| compound | space group | functional | remark | formation energy from the elements [eV/atom] |
|---|---|---|---|---|
| tetragonal CaFe2O8Sb2Sr2 | I4/mmm, tetragonal | r2SCAN+rVV10 | doubtful: it includes the strain energy of another functional's geometry | -1.99 |
| B2CS | P3m1 | MACE-MPA-0 (machine-learned potential) | doubtful: it includes the strain energy of another functional's geometry | -0.01 |
| hexagonal CaEu2Ga3Si3 | P6_3/mmc, hexagonal | PBE+U | - | -0.48 |
| monoclinic Ni3Sb2Sn2 | C2/m, monoclinic | DFT-r2SCAN | - | -0.15 |